Computed values

[DD-r2SCAN] monoclinic HfO2 (P2_1/c), Ag at an interstitial site (Ag_i), net spin 1 μB at charge +2 and 0 μB at charge +1 (remark: such values missed their lab check): E_rel (q = +2, from the q = +1 geometry) = 1.46 eV, E_rel (q = +1, from the q = +2 geometry) = 1.53 eV